- HfMn10Si2 (Cmcm, #63): DFT (r2SCAN) average atomic basin volume of hafnium from Bader analysis 15.2 Å3, average atomic basin volume of manganese from Bader analysis 13.3 Å3, average atomic basin volume of silicon from Bader analysis 15.7 Å3
- K3MnRe2O9 (P-3m1, #164): r²SCAN+U plasma frequency 2.02 eV, Fermi-surface rms average of vF 3.37 ×10⁵ m/s, resistivity–mean free path product (ρλ) 44.4 ×10⁻¹⁶ Ω m², min. plasma freq. 1.58 eV, Drude plasma energy (maximum over directions) 2.21 eV, ρλ product along the best axis 38.1 ×10⁻¹⁶ Ω m²
- Nb2IrSi2 (P4/mbm, #127): DFT (r2SCAN) Re(ε) at 633 nm 13, absorptive part ε2 of the complex permittivity for 633 nm light 21
- Mn3Ti(PO4)4 (Pm, #6): r²SCAN+U site-resolved magnetic moment (Ti) 0.04 μ_B
- Ta3B2As (P6_3/mmc, #194): DFT (r2SCAN) ε″ (interband, 3 eV) 16, ε″ (interband, 5 eV) 11
- MgV3O7 (Pnma, #62): r²SCAN+U main component Vzz of the EFG tensor at Mg 1.89 ×10²¹ V/m², EFG asymmetry parameter η at the Mg site 0.24, Mg quadrupolar coupling constant CQ (absolute value) 9.11 MHz, maximum magnesium nuclear quadrupole resonance (NQR) frequency 2.70 MHz
- TiW4Si10 (I4/mmm, #139): DFT (r2SCAN) number of 3d electrons per titanium atom in filled states 3.2, EF-referenced center of mass of the occupied Ti 3d partial DOS -1.80 eV, number of 5d electrons per tungsten atom in filled states 5.4, EF-referenced center of mass of the occupied W 5d partial DOS -3.23 eV, number of 3p electrons per silicon atom in filled states 2.7, EF-referenced center of mass of the occupied Si 3p partial DOS -4.76 eV
- SrLaPt2P2 (P6_3/mmc, #194): DFT (r2SCAN) plasma frequency 3.80 eV, Fermi-surface rms average of vF 7.49 ×10⁵ m/s, resistivity–mean free path product (ρλ) 26.4 ×10⁻¹⁶ Ω m², min. plasma freq. 0.56 eV, Drude plasma energy (maximum over directions) 4.63 eV, ρλ product along the best axis 17.8 ×10⁻¹⁶ Ω m²
- Cs3TlSb2 (Ibam, #72): r²SCAN+rVV10 main component Vzz of the EFG tensor at Tl 0.92 ×10²¹ V/m², EFG asymmetry parameter η at the Tl site 0.04, main component Vzz of the EFG tensor at Sb -32.8 ×10²¹ V/m², EFG asymmetry parameter η at the Sb site 0.22, Sb quadrupolar coupling constant CQ (absolute value) 431 MHz, maximum antimony nuclear quadrupole resonance (NQR) frequency 128 MHz
- ZrFeRh4Zn2 (P4/mmm, #123): DFT (r2SCAN) average volume per atom 14.3 Å³/atom
- ZrIrSn (P-62c, #190): DFT (r2SCAN) formation energy -0.83 eV/atom
- VWAs4 (Cm, #8): DFT (r2SCAN) average volume per atom 16.6 Å³/atom
- RuPtZnAl (F-43m, #216): DFT (r2SCAN) ε″ (interband, 3 eV) 9.9, ε″ (interband, 5 eV) 6.6
- Ba4Sb3 (I-43d, #220): r²SCAN+rVV10 Re(ε) at 633 nm 13, absorptive part ε2 of the complex permittivity for 633 nm light 4.8
- YPd2Ge (Pnma, #62): DFT (r2SCAN) ε″ (interband, 3 eV) 12, ε″ (interband, 5 eV) 7.2
- Mn3Fe8Si5 (Pm-3m): DFT (r2SCAN) average volume per atom 10.6 Å³/atom